DFT results

Q: What does rev-vdW-DF2 give for an ordered monolayer of the alkene C13H24 (Si-H* + R-CH=CH2 → Si-CH2CH2R*, R = undec-10-enyl) on Si(111) surface whose outermost atoms are each bonded to one terminal H (packing density 5.21 molecules/nm², 2 per supercell)?
A: The number of gauche dihedrals in the tail chains is 0 per cell, the mean number of surface anchoring bonds is 1 per molecule and the mean d(C_mol–Si_surf) is 1.92 Å.

Task: estimate the rev-vdW-DF2 result for an ordered monolayer of the thiol C11H22S (R-SH → RS* + ½ H2, R = undec-10-enyl) on bare RuAl(110) surface (packing density 3.99 molecules/nm², 1 per supercell) (remark: r2SCAN+rVV10's magnetism here may be an artefact).
Answer: number of gauche dihedrals in the tail chains 0 per cell, mean number of surface anchoring bonds 2 per molecule and mean d(S_mol–Ru_surf) 2.34 Å

Task: estimate the rev-vdW-DF2 result for an ordered monolayer of the carboxylic acid C9H18O2 (R-COOH → RCOO* + ½ H2, R = octyl) on bare CoSi2(111), ending in a Si-Co-Si trilayer (packing density 5.47 molecules/nm², 2 per supercell) (remark: includes a rearrangement of the surface).
Answer: number of gauche dihedrals in the tail chains 0 per cell, mean number of surface anchoring bonds 2 per molecule, mean d(O_mol–Si_surf) 1.85 Å and bond length between the molecule's anchoring O atom and the substrate Co 1.98 Å

Task: estimate the rev-vdW-DF2 result for an ordered monolayer of the thiol C18H38S (R-SH → RS* + ½ H2, R = octadecyl) on bare ZrN(100) surface (packing density 3.82 molecules/nm², 2 per supercell).
Answer: number of gauche dihedrals in the tail chains 0 per cell, mean number of surface anchoring bonds 2 per molecule and mean d(S_mol–Zr_surf) 2.74 Å

Q: What does rev-vdW-DF2 give for an ordered monolayer of the phosphonic acid C11H25O4P (R-PO(OH)2 → RPO3H* + H*, R = 11-hydroxyundecyl, H* on a surface anion) on uncoated rutile-phase TiO<sub>2</sub>(110) (packing density 2.61 molecules/nm², 1 per supercell) (remark: sensitive to the slab's thickness)?
A: The number of gauche dihedrals in the tail chains is 0 per cell, the mean number of surface anchoring bonds is 2 per molecule and the mean d(O_mol–Ti_surf) is 2.04 Å.

Task: estimate the rev-vdW-DF2 result for an ordered monolayer of the alkyne C12H5F17 (R-C≡CH → RCC* + ½ H2, R = 1H,1H,2H,2H-perfluorodecyl) on bare (111)-oriented gold surface (packing density 2.75 molecules/nm², 1 per supercell) (remark: without the herringbone reconstruction).
Answer: number of gauche dihedrals in the tail chains 0 per cell, mean number of surface anchoring bonds 4 per molecule and mean d(C_mol–Au_surf) 2.30 Å

Q: What does rev-vdW-DF2 give for an ordered monolayer of the alkyne C6H10 (R-C≡CH → RCC* + ½ H2, R = butyl) on bare (111)-oriented platinum surface (packing density 4.28 molecules/nm², 2 per supercell) (remark: includes a rearrangement of the surface)?
A: The number of gauche dihedrals in the tail chains is 0 per cell, the mean number of surface anchoring bonds is 4.5 per molecule and the mean d(C_mol–Pt_surf) is 2.08 Å.

Task: estimate the rev-vdW-DF2 result for an ordered monolayer of the silanetriol C10H7F17O3Si (O-H* + R-Si(OH)3 → O-Si(OH)2R* + H2O, R = 1H,1H,2H,2H-perfluorodecyl) on α-quartz SiO2(10-10) with 7.6 vicinal silanols per nm² (packing density 3.82 molecules/nm², 1 per supercell) (remark: the silanes aren't cross-linked).
Answer: number of gauche dihedrals in the tail chains 0 per cell, mean number of surface anchoring bonds 1 per molecule and bond length between the molecule's anchoring Si atom and the substrate O 1.70 Å

Q: What does rev-vdW-DF2 give for an ordered monolayer of the silanetriol C10H7F17O3Si (O-H* + R-Si(OH)3 → O-Si(OH)2R* + H2O, R = 1H,1H,2H,2H-perfluorodecyl) on hydroxylated rutile SnO2(110), with 4.7 terminal OH and 4.7 bridging OH per nm² (packing density 2.33 molecules/nm², 1 per supercell) (remark: sensitive to the slab's thickness; the silanes aren't cross-linked)?
A: The number of gauche dihedrals in the tail chains is 0 per cell, the mean number of surface anchoring bonds is 1 per molecule and the bond length between the molecule's anchoring Si atom and the substrate O is 1.71 Å.

Q: What does rev-vdW-DF2 give for an ordered monolayer of the amine C4H11N (R-NH2 → RNH2*, R = butyl) on bare (110)-oriented tantalum surface (packing density 3.72 molecules/nm², 2 per supercell)?
A: The number of gauche dihedrals in the tail chains is 0 per cell, the mean number of surface anchoring bonds is 1 per molecule and the mean d(N_mol–Ta_surf) is 2.33 Å.

Task: estimate the rev-vdW-DF2 result for an ordered monolayer of the carboxylic acid C12H24O2 (R-COOH → RCOO* + ½ H2, R = undecyl) on bare (111)-oriented iridium surface (packing density 4.49 molecules/nm², 2 per supercell).
Answer: number of gauche dihedrals in the tail chains 0 per cell, mean number of surface anchoring bonds 2 per molecule and mean d(O_mol–Ir_surf) 2.11 Å

Q: What does rev-vdW-DF2 give for an ordered monolayer of the phosphonic acid C12H24F3O3P (R-PO(OH)2 → RPO3H* + H*, R = 12,12,12-trifluorododecyl, H* on a surface anion) on bare GaN(10-10) surface (packing density 4.06 molecules/nm², 2 per supercell) (remark: protons moved, so the layer isn't quite the equation's product)?
A: The number of gauche dihedrals in the tail chains is 0 per cell, the mean number of surface anchoring bonds is 1.5 per molecule and the mean d(O_mol–Ga_surf) is 1.86 Å.

Task: estimate the rev-vdW-DF2 result for an ordered monolayer of the thiol C11H25NS (R-SH → RS* + ½ H2, R = 11-aminoundecyl) on bare (111)-oriented silver surface (packing density 3.97 molecules/nm², 2 per supercell) (remark: without the metal adatoms that real thiolates bind).
Answer: number of gauche dihedrals in the tail chains 0 per cell, mean number of surface anchoring bonds 2.5 per molecule and mean d(S_mol–Ag_surf) 2.59 Å

Q: What does rev-vdW-DF2 give for an ordered monolayer of the amine C4H11N (R-NH2 → RNH2*, R = butyl) on bare (110)-oriented niobium surface (packing density 5.21 molecules/nm², 2 per supercell)?
A: The number of gauche dihedrals in the tail chains is 0 per cell, the mean number of surface anchoring bonds is 1 per molecule and the mean d(N_mol–Nb_surf) is 2.40 Å.

Q: What does rev-vdW-DF2 give for an ordered monolayer of the thiol C11H22S (R-SH → RS* + H*, R = undec-10-enyl, H* on a surface anion) on bare wurtzite ZnO(10-10) (4.47 molecules per nm², 3 per cell)?
A: The number of gauche dihedrals in the tail chains is 0 per cell, the mean number of surface anchoring bonds is 1.33 per molecule and the mean d(S_mol–Zn_surf) is 2.33 Å.

Q: What does rev-vdW-DF2 give for an ordered monolayer of the aminosilane C10H16F9NSi (O-H* + R-SiMe2(NMe2) → O-SiMe2R* + HNMe2, R = 1H,1H,2H,2H-perfluorohexyl) on hydroxylated α-Al2O3(0001), with 15.3 bridging OH per nm² (3.41 molecules per nm², 2 per cell)?
A: The number of gauche dihedrals in the tail chains is 0 per cell, the mean number of surface anchoring bonds is 1 per molecule and the mean d(Si_mol–O_surf) is 1.67 Å.

Task: estimate the rev-vdW-DF2 result for an ordered monolayer of the thiol C11H24OS (R-SH → RS* + ½ H2, R = 11-hydroxyundecyl) on bare (111)-oriented rhodium surface (packing density 4.02 molecules/nm², 1 per supercell).
Answer: number of gauche dihedrals in the tail chains 0 per cell, mean number of surface anchoring bonds 3 per molecule and mean d(S_mol–Rh_surf) 2.49 Å

Task: estimate the rev-vdW-DF2 result for an ordered monolayer of the phosphonic acid C10H6F17O3P (R-PO(OH)2 → RPO3* + H2, R = 1H,1H,2H,2H-perfluorodecyl) on bare NiAl(110) surface (packing density 2.89 molecules/nm², 1 per supercell).
Answer: number of gauche dihedrals in the tail chains 0 per cell, mean number of surface anchoring bonds 4 per molecule, mean d(O_mol–Al_surf) 1.90 Å and bond length between the molecule's anchoring O atom and the substrate Ni 2.06 Å

Q: What does rev-vdW-DF2 give for an ordered monolayer of the carboxylic acid C12H25NO2 (R-COOH → RCOO* + ½ H2, R = 11-aminoundecyl) on bare (110)-oriented molybdenum surface (packing density 4.09 molecules/nm², 2 per supercell) (remark: a carboxylate has bent over, and binds through its carbon too)?
A: The number of gauche dihedrals in the tail chains is 0 per cell, the mean number of surface anchoring bonds is 6 per molecule, the mean d(O_mol–Mo_surf) is 2.18 Å and the mean d(C_mol–Mo_surf) is 2.44 Å.

Q: What does rev-vdW-DF2 give for an ordered monolayer of the thiol C18H38S (R-SH → RS* + H*, R = octadecyl, H* on a surface anion) on bare RuO<sub>2</sub>(110) surface (packing density 5.1 molecules/nm², 2 per supercell) (remark: r2SCAN+rVV10's magnetism here may be an artefact; without spin, though the layer may be magnetic)?
A: The number of gauche dihedrals in the tail chains is 0 per cell, the mean number of surface anchoring bonds is 1 per molecule and the mean d(S_mol–Ru_surf) is 2.32 Å.

Task: estimate the rev-vdW-DF2 result for an ordered monolayer of the carboxylic acid C11H5F17O2 (R-COOH → RCOO* + H*, R = 1H,1H,2H,2H-perfluorodecyl, H* on a surface anion) on bare hex-La<sub>2</sub>O<sub>3</sub>(0001) (packing density 2.99 molecules/nm², 2 per supercell) (remark: includes a rearrangement of the surface).
Answer: number of gauche dihedrals in the tail chains 1 per cell, mean number of surface anchoring bonds 4 per molecule and mean d(O_mol–La_surf) 2.82 Å

Task: estimate the rev-vdW-DF2 result for an ordered monolayer of the amine C18H39N (R-NH2 → RNH2*, R = octadecyl) on bare tetragonal W2N(001), of the β-Mo2N type (3.64 molecules per nm², 2 per cell).
Answer: number of gauche dihedrals in the tail chains 0 per cell, mean number of surface anchoring bonds 1 per molecule and mean d(N_mol–W_surf) 2.26 Å

Task: estimate the rev-vdW-DF2 result for an ordered monolayer of the sulfonic acid C8H18O3S (R-SO3H → RSO3* + H*, R = octyl, H* on a surface anion) on bare MgO(100) surface (packing density 3.79 molecules/nm², 1 per supercell).
Answer: number of gauche dihedrals in the tail chains 0 per cell, mean number of surface anchoring bonds 2 per molecule and mean d(O_mol–Mg_surf) 2.08 Å